DFT results

Compound	Space group	Case	Theory	Remark	Core-level Cu 2p binding-energy shift (relative to interstitial Cu at charge +1) [eV]
low quartz (SiO₂)	-	C–Cu complex (C_Si–Cuᵢ), charge +1, atom: Cu with 4 O at 2.06 to 2.14 Å and 1 C at 2.66 Å, part of the defect	PBEsol ΔSCF on r2SCAN geometries	such values missed their lab check, which had only other elements	-0.50
diamond cubic Si	Fd-3m	Sn on Si's site next to interstitial Cu, charge +1, atom: Cu with 9 Si at 2.43 to 2.78 Å and 1 Sn at 2.77 Å, part of the defect	PBEsol ΔSCF on r2SCAN geometries	such values missed their lab check, which had only other elements; one k-point can split like atoms by about 0.3 eV	-0.07